[DFT (r2SCAN)] tetragonal Fe₄Ni₅(211) (I4/mmm, #139): surface energy = 2.48 J/m2
[DFT (r2SCAN)] Rb4RuO5 (C2), (110) surface: surface energy = 0.26 J/m2
[DFT (r2SCAN)] triclinic Li₂W₂O₇(001) (P-1, #2): surface energy = 0.36 J/m2
[DFT (r2SCAN)] Pr2GeAs (Cmcm), (010) surface: surface energy = 0.78 J/m2
[DFT (r2SCAN)] 6H-SiC(20-23) (remark: may be polar): surface energy = 3.57 J/m2; vs experiment: SiC (phase not stated): mean surface energy 2.8 J/m² (ceramic)
[r²SCAN+rVV10] tetragonal La₅SbTe₄(100) (I4/m, #87): surface energy = 0.78 J/m2
[r²SCAN+rVV10] monoclinic ordered Ag₂Te₀.₅Se₂.₅(11-1) (Pm, #6): surface energy = 0.40 J/m2
[r²SCAN+rVV10] monoclinic ordered AgInTe₀.₅S₁.₅(110) (C2, #5): surface energy = 0.49 J/m2